Q: What does transition-state theory on optB88-vdW//r2SCAN+rVV10 give for the reaction [C5H7O2]* + HfCp2Me2 → Me* + [C5H7O2]Hf(C5H5)2Me* (HfCp2Me2 = bis(cyclopentadienyl)dimethylhafnium) at a full inhibitor layer of acetylacetone (enol) (bound by Hacac + OH* → C5H7O2* + H2O; 3.3 per nm²), less one molecule per cell, on amorphous HfO2 film surface with an areal OH density of 6.7/nm² (1.19 nm² cell, gas at 10 Pa) (remark: not checked against measurements; a product has no bond to the surface, and might desorb; an unconfirmed saddle; one patch of a glass that a learned potential made; the product can fall back, so it assumes a further step that takes 1 s; with estimated vibrations)?
A: The log10 of the net rate per site in s⁻¹ at 150 °C, ignoring competing reactions is -14.0, the log10 of the net rate per site in s⁻¹ at 250 °C, ignoring competing reactions is -14.3 and the log10 of the net rate per site in s⁻¹ at 350 °C, ignoring competing reactions is -14.5.

Q: What does transition-state theory on r2SCAN+rVV10 give for the reaction Mo(NMe2)4 → Mo(NMe2)3* + NMe2* (Mo(NMe2)4 = tetrakis(dimethylamido)molybdenum) at a full inhibitor layer of aniline (bound by aniline → C6H6N* + ½ H2; 2.6 per nm²), less one molecule per cell, on bare Mo(110) (1.54 nm² cell, gas at 10 Pa) (remark: not checked against measurements; an unconfirmed saddle; its electronic state is in doubt; the product can fall back, so it assumes a further step that takes 1 s; with estimated vibrations)?
A: The log10 of the net rate per site in s⁻¹ at 150 °C, ignoring competing reactions is -8.7, the log10 of the net rate per site in s⁻¹ at 250 °C, ignoring competing reactions is -10.3 and the log10 of the net rate per site in s⁻¹ at 350 °C, ignoring competing reactions is -11.4.

Task: estimate the transition-state theory on ωB97M-V//r2SCAN+rVV10 result for the reaction O-H* + SiH2I2 → O-SiH2I* + HI at a full inhibitor layer of (dimethylamino)trimethylsilane (bound by SiMe3(NMe2) + H* → SiC3H9* + C2H7N; 0.7 per nm²) on model SiOCH: methylated a-SiO2, 2.8 Si-CH3 nm⁻², 1.4 OH nm⁻² (1.45 nm² cell, gas at 10 Pa) (remark: not checked against measurements; one patch of a glass that a learned potential made; the slab may have a lower form; with estimated vibrations).
Answer: log10 of the net rate per site in s⁻¹ at 250 °C, ignoring competing reactions -9.4, log10 of the net rate per site in s⁻¹ at 400 °C, ignoring competing reactions -7.5 and log10 of the net rate per site in s⁻¹ at 550 °C, ignoring competing reactions -6.3

Q: What does transition-state theory on r2SCAN+rVV10 give for the reaction [C2H3O2]* + WF6 → F* + [C2H3O2]WF5 at a full inhibitor layer of acetic acid (bound by AcOH + NH2* → C2H3O2* + NH3; 4.3 per nm²) on a-Si3N4 slab terminated by NH2 (4.3 nm⁻²) and NH (4.3 nm⁻²) (1.16 nm² cell, gas at 10 Pa) (remark: not checked against measurements; a higher saddle may lie on the way; from a constrained structure, not a true saddle; its edge-sharing tetrahedra may be unusually reactive; one patch of a glass that a learned potential made; the by-product is still bonded; the slab has a lower form; with estimated vibrations)?
A: The log10 of the net rate per site in s⁻¹ at 250 °C, ignoring competing reactions is -9.3, the log10 of the net rate per site in s⁻¹ at 400 °C, ignoring competing reactions is -7.3 and the log10 of the net rate per site in s⁻¹ at 550 °C, ignoring competing reactions is -6.0.